Computed values

* the aqueous conversion of [Bi(NH3)(OH)(H2O)5]²⁺ (distorted pentagonal bipyramidal, singlet) to [Bi(NH3)(OH)(H2O)4]²⁺ (pentagonal pyramidal, singlet), balanced by liquid water: ωB97M-V/SMD//B3LYP-D4 with no outer waters (remark: not checked against measurements) standard Gibbs energy change at 25 °C -6.6 kJ/mol
* aqueous conversion of [Ca(C2H4NO2)(H2O)5]⁺ (pentagonal bipyramidal, singlet, ligand bound by 2 carboxyl O) to [Ca(C2H4NO2)(H2O)6]⁺ (capped trigonal prismatic, singlet, ligand bound by 1 carboxyl O), balanced by liquid water; ligand, in any protonation state: glycinate: LC-ωPBE-D3(BJ)/SMD//B3LYP-D4 with no outer waters (remark: not checked against measurements) standard Gibbs energy change at 25 °C 7.4 kJ/mol
* the aqueous conversion of [Cr(OH)2(H2O)3] (square pyramidal, quintet) to [Cr(OH)2(H2O)2] (square planar, quintet), balanced by liquid water: PBE0-D3(BJ)/SMD//B3LYP-D4 with no outer waters (remark: not checked against measurements) standard Gibbs energy change at 25 °C -12.7 kJ/mol
* aqueous conversion of [Cu(C6H5O7)(H2O)]²⁻ (roughly tetrahedral, singlet, ligand bound by 1 alcohol OH and 2 carboxyl O, protonated at coordinated alcohol O) to [Cu(C6H5O7)(H2O)]²⁻ (T-shaped, singlet, ligand bound by 1 alcohol OH and 1 carboxyl O, protonated at coordinated alcohol O), ligand, in any protonation state: citrate: ωB97M-V/SMD//B3LYP-D4 with no outer waters (remark: not checked against measurements) standard Gibbs energy change at 25 °C 7.6 kJ/mol
* aqueous conversion of [Ag(C6H5N3)(H2O)3]⁺ (roughly tetrahedral, singlet, ligand bound by 1 ring N, protonated at ring N) to [Ag(C6H5N3)(H2O)2]⁺ (T-shaped, singlet, ligand bound by 1 ring N, protonated at ring N), balanced by liquid water; ligand, in any protonation state: benzotriazole: LC-ωPBE-D3(BJ)/SMD//B3LYP-D4 with no outer waters (remark: not checked against measurements; a structure keeps a stray imaginary mode) standard Gibbs energy change at 25 °C -25.0 kJ/mol
* aqueous conversion of [In(C2H7NO)(H2O)4]³⁺ (octahedral, singlet, ligand bound by 1 alcohol OH and 1 amine N, protonated at coordinated alcohol O) to [In(C2H8NO)(OH)(H2O)4]³⁺ (octahedral, singlet, ligand bound by 1 alcohol OH, protonated at amine N and coordinated alcohol O), balanced by liquid water; ligand, in any protonation state: ethanolamine: PBE0-D3(BJ)/SMD//B3LYP-D4 with no outer waters (remark: not checked against measurements) standard Gibbs energy change at 25 °C 3.8 kJ/mol
* aqueous conversion of [Pb(C2H7NO)(H2O)4]²⁺ (distorted pentagonal pyramidal, singlet, ligand bound by 1 alcohol OH and 1 amine N, protonated at coordinated alcohol O) to [Pb(C2H7NO)(H2O)2]²⁺ (seesaw, singlet, ligand bound by 1 alcohol OH and 1 amine N, protonated at coordinated alcohol O), balanced by liquid water; ligand, in any protonation state: ethanolamine: PBE0-D3(BJ)/SMD//B3LYP-D4 with no outer waters (remark: not checked against measurements) standard Gibbs energy change at 25 °C -9.4 kJ/mol
* aqueous conversion of [Hg(OH)(H2O)2]⁺ (distorted T-shaped, singlet) to [Hg(OH)(H2O)]⁺ (linear, singlet), liquid water as the balancing species: LC-ωPBE-D3(BJ)/SMD//B3LYP-D4 with no outer waters (remark: not checked against measurements) standard Gibbs energy change at 25 °C -1.1 kJ/mol
* aqueous conversion of [RuO(O2)(OH)3]⁻ (trigonal bipyramidal, triplet, ligand bound by 1 O) to [RuO2(HO2)(OH)2]⁻ (trigonal bipyramidal, singlet, ligand bound by 1 O, protonated at O), balanced by liquid water; ligand, in any protonation state: peroxide: ωB97M-V/SMD//B3LYP-D4 with no outer waters (remark: not checked against measurements; a ligand is largely a radical, so the oxidation state is only formal) standard Gibbs energy change at 25 °C 49.8 kJ/mol